Relaxed structures from a DFT study of interstitial Li in GaAl7N8 (Cm)

They can include metastable forms and reference structures, such as a clean host or a free molecule. Learned potentials proposed many of the starting structures, and made any amorphous part.

A periodic cell (Al28Ga4LiN32, charge +1), relaxed in HSE06 with forces of up to 0.12 eV/Å left:
65
Lattice="-5.0094 -6.2314 -5.3961 5.0094 -6.2314 5.3961 -5.0098 -6.2314 5.3975" pbc="T T T"
Al -4.981 -7.793 -2.67
Al -2.405 -3.207 -1.851
Al -7.51 -9.361 -1.781
N -4.376 -9.363 -1.832
Al -2.479 -9.33 -1.804
Al -2.506 -6.25 -1.804
N -4.407 -6.224 -1.792
Ga -0.008 -12.465 0.003
Al -5.059 -12.415 0.03
N -6.966 -9.351 0.018
N -1.903 -9.354 -0.005
Ga -5.015 -9.342 0.002
Al -5.005 -6.241 0.007
N -1.954 -6.233 -0.005
N -1.925 -3.096 -0.007
Al -0.002 -3.115 0.008
Al -7.524 -10.916 0.895
N -4.39 -10.928 0.919
Al -2.496 -10.902 0.904
N 0.605 -10.873 0.922
N -4.403 -7.762 0.927
Al -2.512 -7.799 0.889
N 0.612 -7.825 0.896
Al -2.494 -4.673 0.903
N 0.602 -4.649 0.921
N 0.6 -1.589 0.93
Al -0.048 -7.793 2.631
N -6.899 -14.016 2.685
Al -4.996 -14.025 2.683
N -6.882 -10.96 2.673
Al -4.981 -10.922 2.696
N -1.892 -10.9 2.704
Al 0.009 -10.898 2.708
Al -5.01 -7.791 2.707
N -1.921 -7.797 2.689
N -1.894 -4.678 2.705
Al 0.006 -4.687 2.706
N -1.87 -14.027 2.763
N -4.371 -12.476 3.549
Al 2.577 -6.148 3.541
N -4.4 -15.574 3.587
Al -2.475 -12.453 3.618
N -4.437 -9.355 3.602
Al -2.532 -9.35 3.579
N 0.65 -9.318 3.572
N 0.621 -6.267 3.613
N -4.401 -6.229 3.563
Al -2.503 -6.236 3.586
Li 1.403 -7.806 4.507
Al -5.009 -15.584 5.382
Ga -5.016 -12.466 5.38
N -1.902 -12.461 5.415
Ga -0.062 -9.409 5.426
N -1.983 -9.35 5.383
N 3.032 -6.254 5.384
N -1.928 -6.235 5.39
Al -2.504 -14.016 6.309
Al -2.518 -10.909 6.292
N 0.622 -10.95 6.32
Al -2.515 -7.788 6.299
N 0.644 -7.762 6.278
Al 2.592 -7.793 6.408
N -1.917 -14.022 8.125
N -1.876 -10.863 8.07
Al 0.024 -10.895 8.096

A periodic cell (Al28Ga4LiN32, net moment 1 μB), relaxed in HSE06:
65
Lattice="-5.0094 -6.2314 -5.3961 5.0094 -6.2314 5.3961 -5.0098 -6.2314 5.3975" pbc="T T T"
Al -5.029 -7.796 -2.681
N -4.379 -9.346 -1.831
Al -2.485 -9.343 -1.79
N -4.388 -6.267 -1.814
Al -2.504 -6.239 -1.792
Al -2.463 -3.099 -1.82
Ga -0.04 -12.456 0.038
Al -4.921 -12.399 0.045
N -6.962 -9.36 0.002
Ga -5.012 -9.316 -0.001
N -1.897 -9.338 0.013
N -1.923 -6.239 0.003
N -1.899 -3.127 -0.006
N 0.634 -7.806 0.85
Al -7.525 -10.916 0.912
N -4.381 -10.891 0.933
Al -2.49 -10.892 0.902
Al -2.502 -7.779 0.914
N -4.396 -7.736 0.914
Al -2.431 -4.686 0.933
N 0.61 -4.646 0.913
N 0.562 -1.581 0.941
N 0.596 -10.879 0.951
Al 0.082 -7.76 2.589
N -6.905 -14.021 2.719
Al -5.009 -14.045 2.657
N -1.923 -14.031 2.691
N -6.91 -10.917 2.698
Al -5.022 -10.906 2.694
N -1.922 -10.908 2.686
Al -5.008 -7.768 2.689
N -1.872 -7.787 2.741
N -1.86 -4.656 2.729
Al 0.023 -4.664 2.706
Al -0.011 -10.886 2.793
N -4.39 -12.47 3.513
N 0.676 -9.262 3.489
N -4.418 -15.58 3.605
Al -2.516 -15.575 3.598
Al -2.494 -12.467 3.585
Al -2.579 -9.395 3.567
N -4.455 -9.344 3.582
N -4.403 -6.241 3.613
Al -2.528 -6.179 3.585
N 0.589 -6.233 3.599
Al 2.502 -6.228 3.579
Li -1.073 -7.852 4.559
Ga -4.995 -12.455 5.349
Ga 0.019 -9.65 5.339
Al -5 -15.589 5.401
N -1.927 -12.47 5.393
Al -0.005 -12.39 5.375
Al -5.003 -9.34 5.399
N -2.047 -9.277 5.386
N -1.878 -6.255 5.396
N 3.015 -6.236 5.392
N 0.557 -7.827 6.241
Al -2.484 -14.02 6.285
Al -2.5 -10.89 6.277
Al 2.467 -7.821 6.282
Al -2.58 -7.769 6.377
N 0.737 -11.029 6.464
N -1.886 -13.997 8.081
N -1.899 -10.899 8.089
Al 0.005 -10.917 8.145

A periodic cell (Al28Ga4LiN32, charge -1), relaxed in HSE06 with forces of up to 0.16 eV/Å left:
65
Lattice="-5.0094 -6.2314 -5.3961 5.0094 -6.2314 5.3961 -5.0098 -6.2314 5.3975" pbc="T T T"
Al -5.077 -7.76 -2.637
N -4.417 -9.347 -1.833
Al -2.528 -9.348 -1.767
N -4.422 -6.212 -1.775
Al -2.516 -6.239 -1.806
Al -2.291 -3.115 -1.828
N -6.941 -12.464 0.019
N -2.008 -12.444 -0.01
Ga -0.082 -12.418 -0.005
N -6.978 -9.347 0.018
Ga -5.029 -9.348 0.019
N -1.928 -9.348 0.014
Al -0.02 -9.347 0.006
N -2.004 -6.253 -0.009
Ga -0.078 -6.276 -0.005
N -1.815 -3.117 0.005
N -4.413 -10.954 0.9
Al -7.522 -10.901 0.926
Al -2.529 -10.899 0.926
N 0.6 -10.87 0.891
Al -2.527 -7.797 0.928
N 0.601 -7.825 0.89
N -4.411 -7.743 0.901
Al -2.467 -4.645 0.902
N 0.453 -4.775 1.003
N 0.449 -1.455 1.004
N -6.895 -14.046 2.684
Al -4.94 -13.968 2.721
N -1.949 -14.027 2.743
N -6.849 -10.966 2.688
Al -4.971 -10.9 2.693
N -1.896 -10.9 2.704
Al 0.021 -10.882 2.691
Al -4.971 -7.796 2.693
N -1.893 -7.795 2.707
Al 0.024 -7.813 2.69
N -1.946 -4.668 2.745
Al -0.066 -4.703 2.759
N 0.917 -9.347 3.287
N -4.423 -9.348 3.549
N -4.447 -15.579 3.6
Al -2.543 -15.579 3.619
N -4.374 -12.437 3.589
Al -2.484 -12.443 3.611
N -4.376 -6.257 3.59
Al -2.486 -6.252 3.612
N 0.586 -6.251 3.62
Al 2.491 -6.224 3.589
Al -2.401 -9.348 3.753
Ga 0.053 -9.361 5.023
N -1.93 -12.461 5.415
Al -0.009 -12.402 5.423
Al -4.774 -9.347 5.448
Al -0.011 -6.296 5.423
N -2.717 -9.343 5.604
Al -2.512 -14.024 6.321
Al -2.7 -11.014 6.337
N 0.649 -10.91 6.341
N 0.639 -7.795 6.338
Al 2.536 -7.821 6.296
Al -2.707 -7.674 6.338
Li -1.156 -9.332 6.871
N -1.84 -13.958 8.083
Al 0.068 -10.957 8.115
N -1.885 -10.88 8.08

A periodic cell (Al28Ga4LiN32, net moment 1 μB), relaxed in HSE06:
65
Lattice="-5.0094 -6.2314 -5.3961 5.0094 -6.2314 5.3961 -5.0098 -6.2314 5.3975" pbc="T T T"
Al -4.978 -7.795 -2.671
Al -2.399 -3.202 -1.855
Al -7.513 -9.36 -1.781
N -4.371 -9.361 -1.83
Al -2.477 -9.335 -1.807
Al -2.507 -6.251 -1.809
N -4.409 -6.224 -1.791
Ga -0.006 -12.465 0.004
Al -5.051 -12.413 0.033
N -6.973 -9.354 0.014
N -1.901 -9.351 -0.006
Ga -5.019 -9.345 0.002
Al -5.005 -6.238 0.009
N -1.959 -6.233 -0.013
N -1.917 -3.097 -0.006
Al -7.529 -10.913 0.897
N -4.388 -10.925 0.925
Al -2.498 -10.909 0.9
N 0.602 -10.873 0.928
N -4.406 -7.762 0.923
Al -2.517 -7.792 0.889
N 0.606 -7.822 0.9
Al -2.495 -4.676 0.903
N 0.597 -4.653 0.928
N 0.597 -1.59 0.932
Al -0.047 -7.798 2.636
N -6.897 -14.019 2.686
Al -4.992 -14.023 2.68
N -6.882 -10.961 2.673
Al -4.983 -10.924 2.695
N -1.893 -10.898 2.701
Al 0.01 -10.893 2.712
Al -5.01 -7.788 2.699
N -1.923 -7.798 2.686
N -1.892 -4.675 2.704
Al 0.008 -4.685 2.712
N -1.864 -14.031 2.764
Al 2.576 -6.148 3.543
N -4.405 -15.576 3.589
N -4.369 -12.474 3.552
Al -2.475 -12.456 3.614
N -4.44 -9.353 3.596
Al -2.532 -9.35 3.582
N 0.662 -9.319 3.57
N 0.619 -6.268 3.612
N -4.399 -6.232 3.563
Al -2.502 -6.235 3.585
Li 1.407 -7.808 4.512
Al -5.004 -15.583 5.387
Ga -5.019 -12.466 5.379
N -1.907 -12.462 5.415
Ga -0.067 -9.409 5.428
Al -5.001 -9.35 5.405
N -2.001 -9.349 5.384
N 3.036 -6.254 5.38
N -1.925 -6.234 5.39
Al -2.512 -14.023 6.308
N 0.626 -10.955 6.324
Al -2.524 -10.906 6.291
Al -2.519 -7.789 6.3
N 0.651 -7.756 6.283
Al 2.595 -7.787 6.409
N -1.915 -14.015 8.119
N -1.874 -10.868 8.066
Al 0.027 -10.898 8.092

A periodic cell (Al28Ga4LiN32, net moment 1 μB), relaxed in HSE06 with forces of up to 0.13 eV/Å left:
65
Lattice="-5.0094 -6.2314 -5.3961 5.0094 -6.2314 5.3961 -5.0098 -6.2314 5.3975" pbc="T T T"
Al -4.969 -7.797 -2.668
Al -2.372 -3.207 -1.871
Al -7.513 -9.357 -1.774
N -4.371 -9.364 -1.831
Al -2.476 -9.341 -1.808
N -4.401 -6.23 -1.799
Al -2.501 -6.249 -1.813
N -6.969 -9.351 0.024
Ga -5.016 -9.354 0.002
N -1.907 -9.35 -0.006
Al 0 -9.346 0.007
N -1.974 -6.22 -0.009
Ga -0.025 -6.24 0.011
N -1.901 -3.086 -0.013
N -4.398 -10.95 0.899
Al -7.529 -10.912 0.902
Al -2.505 -10.913 0.893
N 0.601 -10.884 0.905
N -4.411 -7.753 0.902
Al -2.523 -7.789 0.878
N 0.587 -7.821 0.936
N 0.576 -4.662 0.938
Al -2.522 -4.643 0.887
N 0.592 -1.584 0.928
N -6.889 -14.024 2.685
Al -4.971 -14.012 2.712
N -6.854 -10.976 2.665
Al -4.969 -10.94 2.683
N -1.893 -10.904 2.699
Al 0.025 -10.909 2.689
Al -5.002 -7.783 2.683
N -1.953 -7.799 2.671
Al -0.065 -7.823 2.718
N -1.904 -4.67 2.7
Al 0.005 -4.69 2.715
N -1.841 -14.031 2.784
N 0.743 -9.384 3.484
N -4.399 -6.221 3.535
N -4.404 -15.574 3.609
N -4.368 -12.464 3.592
Al -2.476 -12.458 3.626
N -4.447 -9.356 3.576
Al -2.542 -9.351 3.581
Al -2.505 -6.237 3.581
N 0.653 -6.247 3.601
Al 2.579 -6.157 3.551
Li 1.375 -7.85 4.533
N -1.908 -12.468 5.423
Al 0.001 -12.442 5.397
Al -4.987 -9.354 5.4
N -2.09 -9.388 5.401
Ga -0.14 -9.286 5.355
Al -0.059 -6.264 5.411
Ga -5.002 -6.23 5.378
N -1.952 -6.224 5.391
N 3.067 -6.245 5.381
Al -2.524 -14.022 6.319
Al -2.546 -10.932 6.31
N 0.587 -10.88 6.279
Al -2.523 -7.791 6.292
Al 2.625 -7.775 6.42
N 0.736 -7.713 6.385
N -1.893 -14.011 8.112
N -1.868 -10.87 8.073
Al 0.028 -10.876 8.069

A periodic cell (Al28Ga4LiN32, charge +1), relaxed in DD-RSH-CAM:
65
Lattice="-5.0094 -6.2314 -5.3961 5.0094 -6.2314 5.3961 -5.0098 -6.2314 5.3975" pbc="T T T"
Ga -5.011 -6.234 -5.392
Al -4.98 -7.795 -2.674
Al -7.514 -9.359 -1.782
N -4.375 -9.36 -1.833
Al -2.48 -9.335 -1.804
N -4.409 -6.224 -1.794
Al -2.507 -6.25 -1.807
Al -2.406 -3.2 -1.85
Al -5.053 -12.413 0.032
N -6.966 -9.354 0.015
N -1.902 -9.352 -0.004
Ga -5.013 -9.344 0.002
Al -5.004 -6.241 0.008
N -1.956 -6.232 -0.009
N -1.92 -3.098 -0.006
Al 0.005 -3.119 0.008
Al -7.526 -10.914 0.896
N -4.39 -10.927 0.924
Al -2.498 -10.905 0.902
N 0.604 -10.871 0.924
N -4.404 -7.762 0.924
Al -2.514 -7.795 0.891
N 0.609 -7.822 0.899
Al -2.497 -4.675 0.904
N 0.602 -4.652 0.925
N 0.599 -1.592 0.929
Al -0.047 -7.797 2.633
N -6.897 -14.02 2.688
Al -4.993 -14.021 2.685
N -6.886 -10.954 2.676
Al -4.984 -10.921 2.697
N -1.894 -10.9 2.703
Al 0.009 -10.895 2.707
Al -5.008 -7.789 2.702
N -1.921 -7.797 2.69
N -1.893 -4.676 2.705
Al 0.008 -4.683 2.707
N -1.869 -14.028 2.757
N -4.37 -12.472 3.547
Al 2.574 -6.151 3.546
N -4.406 -15.576 3.585
Al -2.477 -12.456 3.617
N -4.435 -9.353 3.599
Al -2.53 -9.35 3.583
N 0.652 -9.318 3.574
N 0.618 -6.269 3.611
N -4.4 -6.232 3.562
Al -2.503 -6.234 3.587
Li 1.399 -7.804 4.507
Al -5.005 -15.581 5.385
Ga -5.015 -12.465 5.377
N -1.904 -12.461 5.416
Ga -0.059 -9.41 5.426
N -1.981 -9.348 5.387
N 3.038 -6.255 5.385
N -1.923 -6.235 5.392
Al -2.508 -14.021 6.305
N 0.62 -10.951 6.321
Al -2.519 -10.906 6.292
Al -2.518 -7.788 6.301
N 0.641 -7.762 6.277
Al 2.588 -7.793 6.404
N -1.916 -14.018 8.121
N -1.875 -10.87 8.071
Al 0.025 -10.901 8.095

A periodic cell (Al28Ga4LiN32, net moment 1 μB), relaxed in DD-RSH-CAM with forces of up to 0.12 eV/Å left:
65
Lattice="-5.0094 -6.2314 -5.3961 5.0094 -6.2314 5.3961 -5.0098 -6.2314 5.3975" pbc="T T T"
Al -5.027 -7.798 -2.684
N -4.379 -9.348 -1.833
Al -2.485 -9.343 -1.792
N -4.387 -6.27 -1.815
Al -2.504 -6.24 -1.793
Al -2.464 -3.099 -1.82
Ga -0.036 -12.457 0.036
Al -4.922 -12.399 0.044
N -6.963 -9.36 0.002
Ga -5.01 -9.316 -0.001
N -1.899 -9.338 0.012
N -1.925 -6.238 0.002
N -1.901 -3.126 -0.005
Al -7.525 -10.915 0.913
N -4.382 -10.895 0.933
Al -2.492 -10.893 0.901
Al -2.503 -7.779 0.913
N 0.633 -7.809 0.855
N -4.396 -7.734 0.915
Al -2.435 -4.687 0.933
N 0.611 -4.643 0.914
N 0.565 -1.584 0.939
N 0.597 -10.877 0.953
Al 0.083 -7.763 2.593
N -6.905 -14.022 2.718
Al -5.009 -14.043 2.659
N -1.921 -14.031 2.692
N -6.909 -10.917 2.699
Al -5.021 -10.907 2.694
N -1.924 -10.908 2.684
Al -5.008 -7.768 2.689
N -1.872 -7.787 2.742
N -1.862 -4.656 2.728
Al 0.022 -4.665 2.705
Al -0.012 -10.888 2.794
N -4.389 -12.47 3.514
N 0.675 -9.264 3.493
N -4.418 -15.58 3.605
Al -2.516 -15.575 3.598
Al -2.494 -12.467 3.584
Al -2.578 -9.396 3.568
N -4.452 -9.345 3.582
N -4.402 -6.24 3.608
Al -2.528 -6.179 3.583
N 0.59 -6.233 3.598
Al 2.503 -6.228 3.579
Li -1.079 -7.848 4.558
Ga 0.024 -9.638 5.342
Al -5.001 -15.589 5.402
Ga -4.994 -12.456 5.353
N -1.93 -12.472 5.394
Al -0.006 -12.39 5.374
Al -5.005 -9.341 5.399
N -2.039 -9.278 5.385
N -1.88 -6.255 5.395
N 3.016 -6.235 5.391
N 0.56 -7.82 6.245
Al -2.487 -14.022 6.286
Al -2.5 -10.891 6.277
Al 2.469 -7.818 6.283
Al -2.578 -7.772 6.376
N 0.733 -11.024 6.459
N -1.886 -13.998 8.082
N -1.898 -10.899 8.088
Al 0.007 -10.917 8.143

A periodic cell (Al28Ga4LiN32, charge -1), relaxed in DD-RSH-CAM with forces of up to 0.13 eV/Å left:
65
Lattice="-5.0094 -6.2314 -5.3961 5.0094 -6.2314 5.3961 -5.0098 -6.2314 5.3975" pbc="T T T"
Al -5.075 -7.763 -2.639
N -4.416 -9.347 -1.833
Al -2.529 -9.347 -1.771
N -4.424 -6.214 -1.779
Al -2.518 -6.236 -1.804
Al -2.296 -3.116 -1.827
N -6.94 -12.464 0.022
N -2.002 -12.443 -0.011
Ga -0.076 -12.419 -0.005
N -6.978 -9.347 0.017
Ga -5.028 -9.348 0.018
N -1.928 -9.348 0.012
Al -0.016 -9.348 0.009
N -1.999 -6.254 -0.01
Ga -0.073 -6.275 -0.004
N -1.819 -3.116 0.008
N -4.413 -10.952 0.905
Al -7.526 -10.898 0.923
Al -2.531 -10.902 0.924
N 0.598 -10.869 0.895
Al -2.529 -7.794 0.925
N 0.599 -7.825 0.894
N -4.412 -7.745 0.905
Al -2.467 -4.65 0.903
N 0.453 -4.775 1.005
N 0.449 -1.455 1.005
N -6.897 -14.044 2.681
Al -4.94 -13.97 2.719
N -1.945 -14.027 2.746
N -6.852 -10.965 2.686
Al -4.973 -10.904 2.695
N -1.896 -10.905 2.702
Al 0.022 -10.879 2.692
Al -4.973 -7.791 2.695
N -1.894 -7.791 2.705
Al 0.024 -7.815 2.691
N -1.942 -4.668 2.746
Al -0.064 -4.7 2.757
N 0.913 -9.347 3.297
N -4.431 -9.348 3.545
N -4.449 -15.579 3.6
Al -2.543 -15.579 3.62
N -4.376 -12.442 3.587
Al -2.488 -12.444 3.613
N -4.376 -6.252 3.587
Al -2.488 -6.25 3.613
N 0.586 -6.25 3.618
Al 2.492 -6.227 3.592
Al -2.405 -9.349 3.748
Ga 0.076 -9.358 5.036
N -1.929 -12.461 5.417
Al -0.005 -12.405 5.423
Al -4.765 -9.347 5.449
Al -0.006 -6.292 5.423
N -2.72 -9.344 5.596
Al -2.516 -14.027 6.319
Al -2.704 -11.01 6.333
N 0.651 -10.914 6.342
N 0.642 -7.788 6.34
Al 2.538 -7.816 6.298
Al -2.71 -7.68 6.334
Li -1.168 -9.334 6.869
N -1.842 -13.961 8.082
Al 0.068 -10.956 8.113
N -1.887 -10.881 8.077

A periodic cell (Al28Ga4LiN32, net moment 1 μB), relaxed in DD-RSH-CAM with forces of up to 0.14 eV/Å left:
65
Lattice="-5.0094 -6.2314 -5.3961 5.0094 -6.2314 5.3961 -5.0098 -6.2314 5.3975" pbc="T T T"
Al -4.979 -7.794 -2.673
Al -2.401 -3.199 -1.853
Al -7.513 -9.359 -1.783
N -4.372 -9.36 -1.832
Al -2.478 -9.336 -1.807
N -4.408 -6.225 -1.791
Al -2.506 -6.249 -1.81
Ga -0.002 -12.464 0.005
Al -5.052 -12.413 0.033
N -6.973 -9.353 0.013
N -1.903 -9.351 -0.007
Ga -5.016 -9.345 0.002
Al -5.006 -6.239 0.009
N -1.96 -6.233 -0.013
N -1.918 -3.099 -0.005
Al 0.008 -3.118 0.008
Al -7.528 -10.912 0.897
N -4.39 -10.927 0.926
Al -2.499 -10.907 0.9
N 0.604 -10.87 0.929
N -4.405 -7.761 0.924
Al -2.516 -7.792 0.89
N 0.606 -7.823 0.901
Al -2.497 -4.676 0.903
N 0.598 -4.652 0.928
N 0.598 -1.592 0.932
Al -0.046 -7.798 2.635
N -6.897 -14.02 2.687
Al -4.992 -14.022 2.681
N -6.883 -10.956 2.674
Al -4.984 -10.923 2.696
N -1.894 -10.898 2.701
Al 0.01 -10.893 2.711
Al -5.008 -7.788 2.7
N -1.921 -7.798 2.686
N -1.893 -4.675 2.703
Al 0.008 -4.684 2.71
N -1.866 -14.03 2.758
N -4.369 -12.473 3.549
Al 2.575 -6.151 3.545
N -4.405 -15.576 3.589
Al -2.475 -12.457 3.613
N -4.438 -9.353 3.597
Al -2.53 -9.349 3.583
N 0.659 -9.319 3.571
N 0.618 -6.268 3.612
N -4.397 -6.233 3.562
Al -2.501 -6.235 3.586
Li 1.405 -7.807 4.511
Al -5.005 -15.582 5.388
Ga -5.018 -12.466 5.379
N -1.908 -12.461 5.414
Ga -0.063 -9.411 5.429
N -1.997 -9.35 5.386
N 3.036 -6.253 5.382
N -1.926 -6.234 5.392
Al -2.512 -14.023 6.307
N 0.624 -10.957 6.326
Al -2.524 -10.906 6.293
Al -2.519 -7.79 6.3
N 0.648 -7.757 6.282
Al 2.592 -7.788 6.405
N -1.914 -14.016 8.118
N -1.874 -10.871 8.068
Al 0.026 -10.9 8.094

A periodic cell (Al28Ga4LiN32, net moment 1 μB), relaxed in DD-RSH-CAM with forces of up to 0.17 eV/Å left:
65
Lattice="-5.0094 -6.2314 -5.3961 5.0094 -6.2314 5.3961 -5.0098 -6.2314 5.3975" pbc="T T T"
Al -4.97 -7.796 -2.67
Al -2.378 -3.205 -1.868
Al -7.513 -9.356 -1.775
N -4.371 -9.36 -1.834
Al -2.476 -9.34 -1.809
N -4.402 -6.23 -1.8
Al -2.501 -6.247 -1.814
N -6.966 -12.451 -0.004
Ga -5.014 -9.357 0.002
N -1.908 -9.351 -0.007
N -6.97 -9.349 0.022
Al -0.001 -9.345 0.009
N -1.973 -6.221 -0.012
Ga -0.021 -6.241 0.01
N -1.902 -3.089 -0.011
N -4.4 -10.958 0.901
Al -7.53 -10.908 0.902
Al -2.507 -10.914 0.892
N 0.602 -10.879 0.91
N -4.411 -7.754 0.904
Al -2.525 -7.789 0.877
N 0.587 -7.823 0.942
N 0.58 -4.659 0.935
Al -2.522 -4.648 0.888
N 0.595 -1.587 0.928
N -6.888 -14.022 2.685
Al -4.969 -14.014 2.709
N -6.857 -10.971 2.667
Al -4.972 -10.939 2.683
N -1.892 -10.903 2.699
Al 0.026 -10.906 2.691
Al -5.001 -7.784 2.684
N -1.957 -7.797 2.668
Al -0.069 -7.82 2.724
N -1.901 -4.67 2.7
Al 0.008 -4.685 2.711
N -1.843 -14.029 2.779
N 0.737 -9.382 3.5
N -4.4 -6.222 3.537
N -4.404 -15.574 3.61
N -4.368 -12.465 3.586
Al -2.476 -12.457 3.624
N -4.444 -9.356 3.577
Al -2.54 -9.349 3.581
Al -2.506 -6.235 3.581
N 0.658 -6.241 3.598
Al 2.58 -6.155 3.551
Li 1.372 -7.842 4.529
N -1.909 -12.468 5.422
Al 0.002 -12.447 5.399
Al -4.987 -9.353 5.399
N -2.077 -9.386 5.401
Ga -0.132 -9.295 5.36
Al -0.063 -6.269 5.405
Ga -5 -6.229 5.383
N 3.066 -6.246 5.383
Al -2.524 -14.022 6.32
Al -2.543 -10.929 6.309
N 0.588 -10.888 6.283
Al -2.521 -7.79 6.291
Al 2.619 -7.777 6.417
N 0.73 -7.726 6.375
N -1.893 -14.012 8.113
N -1.866 -10.87 8.073
Al 0.028 -10.878 8.071
